Relaxed structures from a DFT study of these cases, among others:
- the reaction Ga* + F* + C2H6(g) → Ga(C2H5)* + HF(g) at a top Ga atom (originally bonded to 6 F) on GaF3(01-12) at its sixfold site
- the reaction Ga(C2H5)* + 2 F* → Ga vacancy + GaF2(C2H5)(g) at a top Ga atom (originally bonded to 6 F) on GaF3(01-12) at its sixfold site
- the reaction Ga* + 3 F* → Ga vacancy + GaF3(g) at a top Ga atom (originally bonded to 6 F) on GaF3(01-12) at its sixfold site
- the reaction Ga* + 3 F* + C2H6(g) → Ga vacancy + GaF2(C2H5)(g) + HF(g) at a top Ga atom (originally bonded to 6 F) on GaF3(01-12) at its sixfold site
- the vacancy left by removing a top Ga atom (originally bonded to 6 F) and 3 F on GaF3(01-12) at its sixfold site
- the etch reaction GaF3(s) + C2H6(g) → GaF2(C2H5)(g) + HF(g) of bulk GaF3 (R-3c)
- gaseous GaF2(C2H5)
- the reaction Ga* + F* + Zn(C2H5)2(g) → Ga(C2H5)* + ZnF(C2H5)(g) at a top Ga atom (originally bonded to 6 F) on GaF3(01-12) at its sixfold site

They can include metastable forms and reference structures, such as a clean host or a free molecule. Learned potentials proposed many of the starting structures, and made any amorphous part.

A slab (C2F143Ga48H5), relaxed in r2SCAN+rVV10 with the first 56 atoms held:
198
Lattice="14.2072 0 0 0.9766 14.1736 0 0 0 30" pbc="T T F"
F 6.819 0.623 6
F 13.922 0.623 6
F 3.511 4.167 6.001
F 10.614 4.166 6
F 7.306 7.71 6
F 14.411 7.71 6
F 3.999 11.253 6
F 11.103 11.253 6
F 2.131 0.551 7.268
F 9.235 0.551 7.268
F 4.355 1.89 7.332
F 11.459 1.89 7.331
F 5.927 4.095 7.269
F 13.031 4.095 7.268
F 1.047 5.433 7.332
F 8.151 5.433 7.331
F 2.62 7.638 7.269
F 9.723 7.638 7.268
F 4.843 8.977 7.332
F 11.947 8.977 7.331
F 6.415 11.182 7.269
F 13.519 11.181 7.269
F 1.536 12.52 7.332
F 8.639 12.52 7.331
Ga 0.254 0.226 7.605
Ga 7.357 0.226 7.605
Ga 4.05 3.77 7.606
Ga 11.153 3.77 7.605
Ga 0.742 7.313 7.606
Ga 7.846 7.313 7.605
Ga 4.538 10.857 7.606
Ga 11.642 10.857 7.605
Ga 3.792 0.278 8.02
Ga 10.896 0.278 8.02
Ga 0.484 3.821 8.02
Ga 7.588 3.821 8.02
Ga 4.28 7.365 8.02
Ga 11.384 7.365 8.02
Ga 0.973 10.908 8.02
Ga 8.076 10.908 8.02
F 7.137 2.047 8.249
F 14.241 2.047 8.249
F 2.252 3.317 8.225
F 9.355 3.317 8.225
F 3.829 5.591 8.25
F 10.933 5.591 8.249
F 6.048 6.86 8.226
F 13.151 6.86 8.225
F 7.626 9.134 8.249
F 14.729 9.134 8.25
F 2.74 10.403 8.226
F 9.844 10.403 8.225
F 4.318 12.678 8.249
F 11.421 12.678 8.249
F 6.536 13.947 8.225
F 13.639 13.947 8.225
F 11.676 3.445 9.465
F 4.571 3.451 9.469
F 1.266 6.988 9.462
F 8.366 6.988 9.464
F 5.059 10.536 9.466
F 12.165 10.533 9.464
F 1.753 14.077 9.466
F 8.857 14.076 9.466
F 3.423 0.878 9.711
F 10.525 0.878 9.711
F 7.218 4.419 9.711
F 14.319 4.42 9.711
F 3.925 7.942 9.726
F 11.01 7.966 9.709
F 7.706 11.511 9.71
F 14.805 11.513 9.708
F 13.36 7.97 10.846
F 5.773 0.884 10.864
F 12.875 0.885 10.862
F 1.015 2.241 10.874
F 8.122 2.237 10.874
F 2.463 4.428 10.864
F 9.569 4.425 10.86
F 4.814 5.786 10.905
F 11.915 5.783 10.872
F 6.255 7.967 10.882
F 1.501 9.33 10.866
F 8.608 9.328 10.866
F 2.95 11.521 10.858
F 10.057 11.515 10.858
F 5.303 12.873 10.87
F 12.405 12.872 10.873
Ga 0.473 0.466 11.219
Ga 7.577 0.463 11.22
Ga 4.268 4.009 11.224
Ga 11.371 4.008 11.218
Ga 0.958 7.553 11.211
Ga 8.061 7.55 11.214
Ga 4.755 11.097 11.22
Ga 11.859 11.095 11.216
Ga 4.03 0.469 11.482
Ga 11.133 0.47 11.48
Ga 0.72 4.015 11.479
Ga 7.825 4.01 11.48
Ga 4.517 7.557 11.529
Ga 11.622 7.557 11.477
Ga 1.209 11.103 11.473
Ga 8.313 11.099 11.477
F 9.325 0.048 11.828
F 2.221 0.05 11.828
F 3.736 2.296 11.841
F 10.839 2.298 11.841
F 6.018 3.584 11.824
F 13.118 3.595 11.829
F 0.422 5.844 11.834
F 7.536 5.838 11.841
F 2.697 7.143 11.837
F 9.813 7.135 11.819
F 4.212 9.393 11.836
F 11.33 9.386 11.84
F 6.506 10.682 11.824
F 13.607 10.683 11.826
F 0.915 12.93 11.839
F 8.024 12.928 11.841
F 0.106 1.098 12.99
F 7.211 1.093 12.993
F 3.898 4.631 12.994
F 11.009 4.643 12.99
F 0.564 8.196 12.973
F 7.707 8.189 12.976
F 11.497 11.734 12.987
F 4.395 11.751 12.983
F 4.571 0.131 13.239
F 11.673 0.126 13.235
F 1.245 3.662 13.234
F 8.375 3.654 13.229
F 12.169 7.212 13.229
F 1.741 10.755 13.227
F 8.867 10.766 13.228
F 5.024 7.234 13.295
F 9.586 1.021 14.45
F 6.29 4.551 14.425
F 8.697 5.957 14.442
F 10.087 8.106 14.414
F 5.383 9.546 14.392
F 6.792 11.685 14.435
F 2.481 1.011 14.455
F 4.87 2.428 14.494
F 11.961 2.433 14.474
F 13.377 4.555 14.486
F 1.523 5.968 14.456
F 2.93 8.096 14.472
F 12.455 9.524 14.472
F 13.872 11.654 14.466
F 2.037 13.062 14.478
F 9.155 13.069 14.51
Ga 0.679 0.688 14.679
Ga 7.784 0.694 14.685
Ga 4.484 4.23 14.681
Ga 11.573 4.231 14.681
Ga 1.143 7.771 14.653
Ga 8.293 7.756 14.652
Ga 4.992 11.315 14.663
Ga 12.069 11.321 14.675
Ga 4.284 0.665 15.099
Ga 11.386 0.671 15.093
Ga 0.982 4.208 15.097
Ga 8.08 4.22 15.081
Ga 11.869 7.76 15.087
Ga 1.468 11.295 15.082
Ga 8.571 11.297 15.09
Ga 4.772 7.807 15.217
F 2.826 3.753 15.349
F 3.323 10.848 15.333
F 6.141 0.237 15.383
F 13.241 0.235 15.373
F 0.517 2.359 15.443
F 7.631 2.368 15.441
F 9.934 3.776 15.38
F 11.414 5.911 15.433
F 6.691 7.292 15.378
F 13.718 7.326 15.38
F 0.99 9.449 15.431
F 8.135 9.441 15.407
F 10.427 10.871 15.371
F 4.81 12.983 15.436
F 11.912 12.994 15.436
F 4.33 5.863 15.481
F 3.918 1.214 16.709
F 11.03 1.23 16.702
F 0.672 4.786 16.712
F 7.717 4.796 16.684
F 11.485 8.334 16.685
F 1.155 11.832 16.71
F 8.198 11.803 16.715
H 5.273 10.502 16.908
C 4.496 8.441 17.046
H 3.45 8.741 17.144
H 6.483 9.308 17.369
C 5.43 9.569 17.472
H 4.646 7.571 17.689
H 5.256 9.847 18.514

A slab (C2F143Ga48H5), relaxed in r2SCAN+rVV10 with the first 56 atoms held:
198
Lattice="14.2072 0 0 0.9766 14.1736 0 0 0 30" pbc="T T F"
F 6.819 0.623 6
F 13.922 0.623 6
F 3.511 4.167 6.001
F 10.614 4.166 6
F 7.306 7.71 6
F 14.411 7.71 6
F 3.999 11.253 6
F 11.103 11.253 6
F 2.131 0.551 7.268
F 9.235 0.551 7.268
F 4.355 1.89 7.332
F 11.459 1.89 7.331
F 5.927 4.095 7.269
F 13.031 4.095 7.268
F 1.047 5.433 7.332
F 8.151 5.433 7.331
F 2.62 7.638 7.269
F 9.723 7.638 7.268
F 4.843 8.977 7.332
F 11.947 8.977 7.331
F 6.415 11.182 7.269
F 13.519 11.181 7.269
F 1.536 12.52 7.332
F 8.639 12.52 7.331
Ga 0.254 0.226 7.605
Ga 7.357 0.226 7.605
Ga 4.05 3.77 7.606
Ga 11.153 3.77 7.605
Ga 0.742 7.313 7.606
Ga 7.846 7.313 7.605
Ga 4.538 10.857 7.606
Ga 11.642 10.857 7.605
Ga 3.792 0.278 8.02
Ga 10.896 0.278 8.02
Ga 0.484 3.821 8.02
Ga 7.588 3.821 8.02
Ga 4.28 7.365 8.02
Ga 11.384 7.365 8.02
Ga 0.973 10.908 8.02
Ga 8.076 10.908 8.02
F 7.137 2.047 8.249
F 14.241 2.047 8.249
F 2.252 3.317 8.225
F 9.355 3.317 8.225
F 3.829 5.591 8.25
F 10.933 5.591 8.249
F 6.048 6.86 8.226
F 13.151 6.86 8.225
F 7.626 9.134 8.249
F 14.729 9.134 8.25
F 2.74 10.403 8.226
F 9.844 10.403 8.225
F 4.318 12.678 8.249
F 11.421 12.678 8.249
F 6.536 13.947 8.225
F 13.639 13.947 8.225
F 11.688 3.424 9.451
F 4.571 3.455 9.47
F 1.273 6.994 9.472
F 8.325 7.017 9.488
F 5.056 10.534 9.465
F 12.17 10.539 9.461
F 1.75 14.074 9.466
F 8.856 14.075 9.463
F 3.416 0.879 9.71
F 10.522 0.866 9.715
F 7.214 4.418 9.708
F 14.329 4.417 9.714
F 3.939 7.937 9.736
F 11.016 7.999 9.687
F 7.706 11.501 9.713
F 14.8 11.507 9.71
F 9.578 4.403 10.836
F 11.95 5.762 10.819
F 13.376 7.96 10.831
F 2.939 11.515 10.848
F 5.765 0.888 10.857
F 12.869 0.872 10.866
F 1.016 2.236 10.875
F 8.125 2.234 10.862
F 2.469 4.428 10.87
F 4.819 5.795 10.929
F 6.255 7.981 10.949
F 1.502 9.325 10.89
F 8.614 9.325 10.922
F 10.058 11.509 10.869
F 5.292 12.875 10.872
F 12.393 12.859 10.901
Ga 0.469 0.463 11.216
Ga 7.569 0.468 11.214
Ga 4.277 4.012 11.226
Ga 11.38 4 11.194
Ga 0.964 7.547 11.232
Ga 4.745 11.097 11.214
Ga 11.856 11.082 11.217
Ga 8.064 7.545 11.286
Ga 11.625 7.533 11.423
Ga 4.025 0.473 11.479
Ga 11.124 0.465 11.485
Ga 0.728 4.01 11.485
Ga 7.832 4.008 11.47
Ga 1.204 11.1 11.475
Ga 8.303 11.102 11.483
Ga 4.519 7.565 11.553
F 9.839 7.028 11.702
F 2.215 0.051 11.828
F 9.315 0.051 11.835
F 3.733 2.299 11.843
F 10.845 2.294 11.837
F 6.023 3.571 11.819
F 13.124 3.585 11.823
F 0.431 5.837 11.844
F 7.523 5.814 11.847
F 11.375 9.362 11.815
F 6.488 10.691 11.828
F 13.606 10.681 11.831
F 0.915 12.927 11.843
F 8.008 12.94 11.826
F 2.702 7.148 11.865
F 4.202 9.402 11.856
F 0.095 1.097 12.988
F 7.2 1.123 12.981
F 3.908 4.638 12.997
F 11.03 4.65 12.962
F 14.762 8.184 13.007
F 11.475 11.656 13.023
F 4.335 11.76 12.971
F 7.769 8.109 13.06
F 4.562 0.13 13.24
F 11.646 0.086 13.24
F 1.255 3.658 13.241
F 8.415 3.666 13.214
F 12.23 7.169 13.159
F 1.715 10.755 13.244
F 8.851 10.841 13.237
F 4.998 7.272 13.349
F 10.153 8.313 13.845
F 2.472 1.003 14.441
F 11.98 2.392 14.392
F 6.328 4.566 14.387
F 8.843 5.99 14.422
F 6.725 11.757 14.36
F 9.586 1.045 14.461
F 4.883 2.432 14.471
F 13.389 4.497 14.489
F 1.393 5.978 14.507
F 5.364 9.596 14.526
F 13.791 11.578 14.463
F 2.009 13.05 14.473
F 9.127 13.131 14.502
Ga 11.591 4.177 14.635
F 2.86 8.051 14.639
Ga 4.934 11.362 14.648
Ga 0.671 0.679 14.672
Ga 7.771 0.759 14.679
Ga 4.518 4.224 14.671
Ga 1.051 7.776 14.726
Ga 11.987 11.351 14.742
Ga 8.549 7.82 14.786
Ga 11.62 7.705 14.909
F 12.267 9.504 14.913
Ga 8.125 4.292 15.043
Ga 4.275 0.682 15.094
Ga 11.384 0.683 15.087
Ga 0.989 4.182 15.118
Ga 1.422 11.293 15.085
Ga 8.48 11.386 15.077
F 2.836 3.767 15.333
Ga 4.874 7.771 15.257
F 13.234 0.22 15.363
F 6.132 0.288 15.387
F 7.639 2.428 15.428
F 9.969 3.758 15.365
F 11.471 5.874 15.378
F 6.845 7.35 15.376
F 13.513 7.423 15.399
F 0.888 9.472 15.448
F 8.157 9.541 15.376
F 3.285 10.88 15.373
F 0.525 2.335 15.463
F 4.397 5.815 15.518
F 10.337 10.999 15.461
F 4.779 13.01 15.455
F 11.905 13.029 15.488
F 10.123 7.809 16.096
F 3.899 1.258 16.693
F 11.078 1.308 16.684
F 0.656 4.741 16.738
F 7.775 4.845 16.655
F 1.07 11.852 16.698
F 8.031 11.918 16.678
C 4.594 8.187 17.143
H 2.51 8.807 17.227
H 4.976 9.193 17.329
H 2.746 7.051 17.389
C 3.16 8.033 17.636
H 5.266 7.493 17.654
H 3.119 8.127 18.724
